formula; system; functional; remark; result
SiO₂/4H-SiC(112̄0) system with nitrogen incorporation; "C atom (bonded to 1 C at 1.65 Å and 3 Si at 1.92 to 1.94 Å; bonded to the added C; 3.8 Å into the 4H-SiC from the interface) at C on Si's site (charge 0; 3.7 Å into the 4H-SiC from the interface) in a stack"; PBEsol ΔSCF on HSE06 geometries; "atoms' shifts narrowly missed their lab check; one small model of the interface"; "defect-induced shift in the C 1s binding energy of the same atom 0.63 eV; initial-state component of the C 1s CLS vs. the same atom in the defect-free cell 0.73 eV; final-state (screening) contribution to the C 1s binding energy shift relative to the same atom in the defect-free structure -0.10 eV"
(111)-oriented TiN with one NH on every N site of the next growth layer; "C atom (bonded to 3 H and C; one of 2 alike) of intact adsorbed AlMe2(OiPr), adsorbed at a surface density of 1.08 × 10¹⁴ per cm²"; RPBE ΔSCF on r²SCAN+rVV10 geometries; "not checked against measurements; an idealized termination; the hole is probably overscreened in this small cell"; core-level C 1s binding-energy shift (relative to C bonded to 3 H and C in gaseous AlMe2(OiPr), after adding the adsorbate-free surface's work function) -2.34 eV
hydroxyl-covered monoclinic ZrO₂(1̄11) with a bridging OH density of 4.5 × 10¹⁴ cm⁻²; C atom (bonded to 2 H, N and C) of intact adsorbed (3-aminopropyl)triethoxysilane, adsorbed at a surface density of 0.75 × 10¹⁴ per cm²; PBEsol ΔSCF on r²SCAN+rVV10 geometries; "not checked against measurements; a bond of the surface opens"; core-level C 1s binding-energy shift (relative to C bonded to 2 H, N and C in gaseous APTES) -0.42 eV
amorphous InGaZnO4 with 6.9 OH per nm²; "C atom (bonded to H and 2 C; C-C 1.41 to 1.42 Å) of intact adsorbed Pt(MeCp)Me3, coverage 0.86 per nm²"; r²SCAN ΔSCF on r²SCAN+rVV10 geometries; "not checked against measurements; one small patch, and a learned potential made the glass; the surface is metastable, as it has a lower form; partly dissociated, with a bond stretched by over 18%; a bond of the surface opens"; "core-level C 1s binding-energy shift (relative to C bonded to H, 2 C and Pt in gaseous Pt(MeCp)Me3, 1.41, 1.43 and 2.33 Å from its heavy neighbours) -1.32 eV; initial-state part of the C 1s shift (relative to C bonded to H, 2 C and Pt in gaseous Pt(MeCp)Me3, 1.41, 1.43 and 2.33 Å from its heavy neighbours) -0.18 eV; final-state (screening) part of the C 1s shift (relative to C bonded to H, 2 C and Pt in gaseous Pt(MeCp)Me3, 1.41, 1.43 and 2.33 Å from its heavy neighbours) -1.14 eV"
bare Cu2O(111); "C atom (in CH3; bonded to 3 H, and to O of the surface; one of 2 alike) of reacted AlMe3 (split into CH3Al (on O), CH3 (on O) and CH3CuO (with CuO from the slab, with no bond to the surface)), coverage 0.81 per nm²"; PBEsol ΔSCF on r²SCAN+rVV10 geometries; "not checked against measurements; another termination may be more stable; the surface is metastable, as it has a lower form; includes a rearrangement of the slab; other products may be lower; less sure, as electrons probably drifted into a level that the hole pulls down"; C 1s binding energy shift relative to C bonded to 3 H and Al in gas-phase trimethylaluminum 1.58 eV
0.25 ML O(fcc)/Ir(111)-(2×2); C atom (bonded to H, 2 C and Ir, and to Ir of the surface) of intact adsorbed (1,5-cyclooctadiene)(ethylcyclopentadienyl)iridium, adsorbed at a surface density of 0.98 × 10¹⁴ per cm²; PBEsol ΔSCF on r²SCAN+rVV10 geometries; not checked against measurements; core-level C 1s binding-energy shift (relative to C bonded to H, 2 C and Ir in gaseous Ir(EtCp)(cod), 1.43, 1.43 and 2.24 Å from its heavy neighbours, after adding the adsorbate-free surface's work function) 0.65 eV
AlN(101̄0) (clean surface); "C atom (bonded to 3 F and C; one of 2 alike) of intact adsorbed hexafluoroacetylacetone (enol), adsorbed at a surface density of 1.08 × 10¹⁴ per cm²"; HSE06 ΔSCF on r²SCAN+rVV10 geometries; "not checked against measurements; at best metastable, as a reacted form is lower; less sure, as electrons probably drifted into a level that the hole pulls down"; C 1s binding energy shift referenced to gas-phase 1,1,1,5,5,5-hexafluoro-2,4-pentanedione (C bonded to 3 F and C), mean over 2 such atoms -1.49 eV
amorphous SiO₂ surface with OH at an areal density of 4.1 nm⁻²; "C atom (in C6H18N3Ta; bonded to 3 H and N; one of 6 alike) of the adsorbed product of the step O-H* + O-Ta(NMe2)4* → (O)2Ta(NMe2)3* + HNMe2 (earlier: Ta(NMe2)5 binds at O-H and loses NMe2 as HNMe2), adsorbed at a surface density of 0.69 × 10¹⁴ per cm²"; PBEsol ΔSCF on r²SCAN+rVV10 geometries; "not checked against measurements; one small patch, and a learned potential made the glass; the surface is metastable, as it has a lower form; the product may have lower forms"; C 1s binding energy shift with respect to C bonded to 3 H and N in gaseous pentakis(dimethylamido)tantalum 0.20 eV
(OH + H)/Ge(100)-(2×1) (one pair per dimer, all OH on one side of the row); "C atom (in C9H17N2Zr; bonded to H, 2 C and Zr; one of 5 alike) of the adsorbed product of the step O-H* + ZrCp(NMe2)3 → O-Zr(C5H5)(NMe2)2* + HNMe2, adsorbed at a surface density of 0.78 × 10¹⁴ per cm²"; HSE06 ΔSCF on r²SCAN+rVV10 geometries; "not checked against measurements; the product may have lower forms"; C 1s core-level shift (CLS) vs. C bonded to H, 2 C and Zr in gas-phase ZrCp(NMe2)3 -0.46 eV
pristine NiSi(010) in the Pnma setting with b as the smallest lattice parameter; C atom (bonded to O and Co, and to Si of the surface) of intact adsorbed dicobalt hexacarbonyl tert-butylacetylene, adsorbed at a surface density of 0.44 × 10¹⁴ per cm²; RPBE ΔSCF on r²SCAN+rVV10 geometries; "not checked against measurements; the thin slab distorts; the surface is metastable, as it has a lower form; partly dissociated, with a bond stretched by over 18%; a bond of the surface opens"; core-level C 1s binding-energy shift (relative to C bonded to O and Co in gaseous CCTBA, a mean over 6 such atoms, after adding the adsorbate-free surface's work function) -3.18 eV
hydroxylated wurtzite ZnO(0001), with 5.6 bridging OH per nm²; C atom (bonded to 2 H, C and S) of intact adsorbed EtSH, coverage 0.92 per nm²; HSE06 ΔSCF on r²SCAN+rVV10 geometries; "not checked against measurements; the slab has an unscreened polarization field; at best metastable, as a reacted form is lower; a bond of the surface opens"; core-level C 1s binding-energy shift relative to C bonded to 2 H, C and S in gaseous EtSH -2.06 eV
bare MgO(100); "C atom (bonded to N and 3 C; one of 2 alike) of intact adsorbed SiH2(NHtBu)2, coverage 0.71 per nm²"; HSE06 ΔSCF on r²SCAN+rVV10 geometries; not checked against measurements; core-level C 1s binding-energy shift (relative to C bonded to N and 3 C in gaseous SiH2(NHtBu)2) -0.85 eV
bare (110)-oriented tungsten surface; C atom (bonded to H, O and 2 C) of intact adsorbed AlMe2(OiPr), adsorbed at a surface density of 0.88 × 10¹⁴ per cm²; RPBE ΔSCF on r²SCAN+rVV10 geometries; "not checked against measurements; at best metastable, as a reacted form is lower"; core-level C 1s binding-energy shift (relative to C bonded to H, O and 2 C in gaseous AlMe2(OiPr), after adding the adsorbate-free surface's work function) -0.90 eV
Cl-covered Si(100)-p(2×1) with all dimers doubly occupied (one Cl per dimer Si); "C atom (in C4H11O3P; bonded to 3 H and C) of reacted BuPO3H2 (bonded to the surface, from which Cl came loose), adsorbed at a surface density of 0.42 × 10¹⁴ per cm²"; PBEsol ΔSCF on r²SCAN+rVV10 geometries; "not checked against measurements; other products may be lower"; core-level C 1s binding-energy shift (relative to C bonded to 3 H and C in gaseous BuPO3H2) -0.46 eV
pristine am-Al₂O₃ surface; "C atom (bonded to H, 2 C and Ru; one of 10 alike) of intact adsorbed RuCp2, adsorbed at a surface density of 0.90 × 10¹⁴ per cm²"; PBEsol ΔSCF on r²SCAN+rVV10 geometries; "not checked against measurements; one small patch, and a learned potential made the glass; a bond of the surface opens"; core-level C 1s binding-energy shift (relative to C bonded to H, 2 C and Ru in gaseous RuCp2) 1.65 eV
bare (111)-oriented platinum surface; C atom (bonded to 2 O and C) of intact adsorbed acetic acid, adsorbed at a surface density of 0.94 × 10¹⁴ per cm²; r²SCAN ΔSCF on r²SCAN+rVV10 geometries; not checked against measurements; "C 1s binding energy shift with respect to C bound to 2 O and another C in gaseous AcOH (adsorbate-free surface's work function added) -1.70 eV; carbon 1s binding energy shift excluding final-state relaxation (measured from C with 2 O and one C as bonded neighbours in AcOH vapour, aligned to the vacuum level by adding the adsorbate-free work function) 1.91 eV; screening contribution to the C 1s binding energy shift with respect to C bound to 2 O and C in gaseous AcOH (adsorbate-free surface work function added) -3.61 eV"
bare cubic TaN(100), distorted; "C atom (bonded to H and 2 C, and to Ta of the surface; C-C 1.52 Å, C-surface Ta 2.27 Å) of intact adsorbed Ru(EtCp)2, coverage 0.65 per nm²"; PBEsol ΔSCF on r²SCAN+rVV10 geometries; "not checked against measurements; the thin slab distorts; the surface is metastable, as it has a lower form; a lower magnetic state wasn't used; partly dissociated, with a bond stretched by over 18%; the slab is probably too thin, so it may be 0.4 eV off; a bond of the surface opens"; EB(C 1s) + Φ(adsorbate-free surface) − EB(C 1s of C bonded to H, 2 C and Ru in gaseous Ru(EtCp)2, heavy neighbors at 1.43, 1.43 and 2.18 Å) -2.71 eV
pristine (001) facet of m-HfO₂; "C atom (in C2H5; bonded to 2 H and C, and to Hf of the surface) of reacted AlEt3 (split into C4H10Al (on Hf and O) and C2H5 (on Hf)), adsorbed at a surface density of 0.95 × 10¹⁴ per cm²"; HSE06 ΔSCF on r²SCAN+rVV10 geometries; "not checked against measurements; the surface is metastable, as it has a lower form; other products may be lower"; C 1s BE shift from C bound to 2 H, C and Al in gas-phase TEAl -0.87 eV
β-Si₃N₄(0001) surface with 6.0 OH and 6.0 NH groups per nm²; "C atom (in C8H25HfN4; bonded to 3 H and N; C-N 1.48 Å; one of 2 alike) of reacted Hf(NMe2)4 (turned into C8H25HfN4 (with H from the slab, on O)), adsorbed at a surface density of 0.67 × 10¹⁴ per cm²"; PBEsol ΔSCF on r²SCAN+rVV10 geometries; "not checked against measurements; the surface is metastable, as it has a lower form; other products may be lower"; C 1s core-level shift (CLS) vs. C bonded to 3 H and N in gas-phase TDMAH, averaged over 8 such atoms 0.44 eV
fluorine-passivated anatase TiO₂(101), 5.2 terminal + 5.2 bridging F per nm²; "C atom (bonded to O and 2 C; one of 2 alike) of intact adsorbed acetylacetone (enol), adsorbed at a surface density of 0.86 × 10¹⁴ per cm²"; r²SCAN ΔSCF on r²SCAN+rVV10 geometries; "not checked against measurements; a bond of the surface opens"; "ΔEB(C 1s) relative to C bonded to O and 2 C in the free Hacac molecule, C–O 1.25 Å, C–C 1.43–1.50 Å 1.24 eV; initial-state part of the C 1s shift (relative to C bonded to O and 2 C in gaseous Hacac, C-O 1.25 Å, C-C 1.43 to 1.50 Å) 2.60 eV; final-state (screening) part of the C 1s shift (relative to C bonded to O and 2 C in gaseous Hacac, C-O 1.25 Å, C-C 1.43 to 1.50 Å) -1.36 eV"
bare (0001)-oriented ruthenium surface; "C atom (bonded to O and Co; one of 2 alike) of intact adsorbed dicobalt hexacarbonyl tert-butylacetylene, adsorbed at a surface density of 0.63 × 10¹⁴ per cm²"; r²SCAN ΔSCF on r²SCAN+rVV10 geometries; "not checked against measurements; partly dissociated, with a bond stretched by over 18%"; "core-level C 1s binding-energy shift (relative to C bonded to O and Co in gaseous CCTBA, a mean over 6 such atoms, after adding the adsorbate-free surface's work function) -2.29 eV; initial-state part of the C 1s shift (relative to C bonded to O and Co in gaseous CCTBA, a mean over 6 such atoms, after adding the adsorbate-free surface's work function) -0.09 eV; final-state (screening) part of the C 1s shift (relative to C bonded to O and Co in gaseous CCTBA, a mean over 6 such atoms, after adding the adsorbate-free surface's work function) -2.20 eV"
clean p(2×2)-reconstructed Si₀.₅Ge₀.₅(100) surface with asymmetric dimers; C atom (bonded to 2 O, and to Ge of the surface) of intact adsorbed CO2, adsorbed at a surface density of 0.82 × 10¹⁴ per cm²; PBEsol ΔSCF on r²SCAN+rVV10 geometries; "not checked against measurements; one random arrangement of the alloy; less sure, as electrons probably drifted into a level that the hole pulls down"; C 1s BE shift from C with 2 bonded O neighbors in CO₂ vapor -5.43 eV
bare (110)-oriented molybdenum surface; "C atom (bonded to H and C, and to 3 Mo of the surface; one of 2 alike) of intact adsorbed C2H2, adsorbed at a surface density of 0.89 × 10¹⁴ per cm²"; PBEsol ΔSCF on r²SCAN+rVV10 geometries; not checked against measurements; C 1s CLS (ref. C bonded to H and C in gaseous C₂H₂, work function of the adsorbate-free surface added) -2.96 eV
bare zinc-blende ZnS(110); C atom (bonded to 3 H and C) of intact adsorbed EtOH, adsorbed at a surface density of 0.82 × 10¹⁴ per cm²; r²SCAN ΔSCF on r²SCAN+rVV10 geometries; not checked against measurements; "C 1s CLS vs. C bonded to 3 H and C in gas-phase ethanol -0.09 eV; initial-state part of the C 1s shift (relative to C bonded to 3 H and C in gaseous EtOH) 1.08 eV; final-state (screening) part of the C 1s shift (relative to C bonded to 3 H and C in gaseous EtOH) -1.17 eV"
bare (111)-oriented copper surface; "C atom (bonded to H and 2 C; one of 5 alike) of intact adsorbed PhSH, adsorbed at a surface density of 1.14 × 10¹⁴ per cm²"; r²SCAN ΔSCF on r²SCAN+rVV10 geometries; not checked against measurements; "core-level C 1s binding-energy shift (relative to C bonded to H and 2 C in gaseous PhSH, a mean over 5 such atoms, after adding the adsorbate-free surface's work function) -0.84 eV; initial-state part of the C 1s shift (relative to C bonded to H and 2 C in gaseous PhSH, a mean over 5 such atoms, after adding the adsorbate-free surface's work function) 1.44 eV; final-state (screening) part of the C 1s shift (relative to C bonded to H and 2 C in gaseous PhSH, a mean over 5 such atoms, after adding the adsorbate-free surface's work function) -2.28 eV"
bare (0001)-oriented cobalt surface; C atom (bonded to O and Ru, and to 2 Co of the surface) of intact adsorbed tricarbonyl(1,3-cyclohexadiene)ruthenium, adsorbed at a surface density of 1.19 × 10¹⁴ per cm²; PBEsol ΔSCF on r²SCAN+rVV10 geometries; not checked against measurements; core-level C 1s binding-energy shift (relative to C bonded to O and Ru in gaseous Ru(chd)(CO)3, after adding the adsorbate-free surface's work function) -2.33 eV
bare RuAl(110); C atom (bonded to 3 C, and to Ru of the surface) of intact adsorbed (2,4-dimethylpentadienyl)(ethylcyclopentadienyl)ruthenium, coverage 1.00 per nm²; PBEsol ΔSCF on r²SCAN+rVV10 geometries; "not checked against measurements; partly dissociated, with a bond stretched by over 18%"; core-level C 1s binding-energy shift (relative to C bonded to 3 C and Ru in gaseous Ru(EtCp)(dmpd), 1.43, 1.43, 1.51 and 2.15 Å from its heavy neighbours, after adding the adsorbate-free surface's work function) -0.75 eV
4H-silicon carbide; defect pair of Ti at the Si position and a N interstitial defect, 4H polytype, charge -1, on the Si site with 4 C at 1.88 to 1.89 Å and the C site with 4 Si at 1.88 to 1.90 Å, atom: C with 1 N at 1.38 Å, 2 Si at 1.79 Å and 1 Ti at 2.06 Å, 1.4 Å from the defect; HSE06 ΔSCF on r²SCAN geometries; such values missed their lab check; "ΔEB(C 1s) relative to the same site in the perfect lattice -0.97 eV; C 1s core-level binding energy shift relative to the average over C sites in the perfect crystal -0.99 eV"
adsorbate-free β-Ga₂O₃(010); "C atom (in C2H5; bonded to 2 H and C, and to Ga of the surface) of reacted ZnEt2 (split into C2H5Zn (on Ga and O) and C2H5 (on Ga)), adsorbed at a surface density of 0.73 × 10¹⁴ per cm²"; HSE06 ΔSCF on r²SCAN+rVV10 geometries; "not checked against measurements; the surface is metastable, as it has a lower form; other products may be lower"; carbon 1s core-level binding energy shift relative to C with 2 H, C and Zn neighbours in gaseous diethylzinc 0.02 eV
amorphous Ta₂O₅ surface with OH at an areal density of 4.7 nm⁻²; "C atom (in C5H16NSi, which has no bond to the surface; bonded to 3 H and Si; one of 3 alike) of reacted SiMe3(NMe2) (turned into C5H16NSi (with H from the slab, with no bond to the surface)), adsorbed at a surface density of 0.79 × 10¹⁴ per cm²"; PBEsol ΔSCF on r²SCAN+rVV10 geometries; "not checked against measurements; one small patch, and a learned potential made the glass; the surface is metastable, as it has a lower form; other products may be lower"; binding-energy offset of the C 1s XPS peak from that of C bonded to 3 H and one Si in gas-phase N-(trimethylsilyl)dimethylamine 0.03 eV
GaAs(110) (clean surface); "C atom (bonded to 3 H and Pt; C-Pt 2.06 Å; one of 2 alike) of intact adsorbed Pt(MeCp)Me3, adsorbed at a surface density of 0.74 × 10¹⁴ per cm²"; HSE06 ΔSCF on r²SCAN+rVV10 geometries; "not checked against measurements; partly dissociated, with a bond stretched by over 18%; a charge-transfer final state, so the main line may lie higher"; core-level C 1s binding-energy shift (relative to C bonded to 3 H and Pt in gaseous Pt(MeCp)Me3) -0.86 eV
InAs(110) (clean surface); "C atom (in C6H18HfN3; bonded to 3 H and N; one of 6 alike) of the adsorbed product of the step Hf(NMe2)4 → Hf(NMe2)3* + NMe2*, adsorbed at a surface density of 0.64 × 10¹⁴ per cm²"; r²SCAN ΔSCF on r²SCAN+rVV10 geometries; "not checked against measurements; the product may have lower forms"; "C 1s core-level shift (CLS) vs. C bonded to 3 H and N in gas-phase TDMAH, averaged over 8 such atoms -0.53 eV; initial-state component of the C 1s core-level shift (CLS) with respect to C bonded to 3 H and N in the free Hf(NMe2)4 molecule, averaged over the 8 such atoms 0.79 eV; ΔEFS for C 1s relative to C bonded to 3 H and N in gaseous Hf(NMe2)4, mean of 8 such atoms -1.32 eV"